First-principles data

Formula  Symmetry  Case  Method  Result
Ga4Ni12B  Im-3m, #229  (111) face, slab: large  RPBE  adsorption energy of H2O calculated with the RPBE functional -0.18 eV; adsorption energy of NH3 calculated with the RPBE functional -0.89 eV; E_ads(H2O) − E_ads(NH3) (RPBE) 0.71 eV
Al2TiO5  P2/m  interstitial He  DFT-r2SCAN  binding energy of a single interstitial He atom -0.41 eV; effective volume of one added helium atom 2.6 Å³; net spin moment change of the simulation cell after inserting one helium atom 0.00 μB
Ga3Ni  P-3m1, #164  -  DFT-r2SCAN  net spin moment 0.0 μB/atom
Zn12Ir3Ru  P-6m2, #187  (0001) face  the study of adsorption in BEEF-vdW (on RPBE's structures)  BEEF-vdW ensemble spread of the C* binding energy 0.28 eV; BEEF-vdW ensemble standard deviation of the CH3 adsorption energy 0.12 eV; BEEF-vdW error estimate for the adsorption energy of C relative to that of CH3 0.27 eV
Al2IrY  Cmcm, #63  compare: mixture  LDA against the same mixture relaxed again  LDA decomposition energy (compound minus competing-phase mixture) 54 meV per atom
V6KSi8O24  C2/m, #12  neutral O vacancy defect, O-rich chemical potentials  DFT-r2SCAN  defect formation enthalpy ΔH_f 5.3 eV
LaSr2Sb3O11  Pn-3, #201  -  DFT-r2SCAN  bulk modulus K 119 GPa
AlV16Si14As17  Cmm2, #35  -  DFT-r2SCAN  bulk modulus K 155 GPa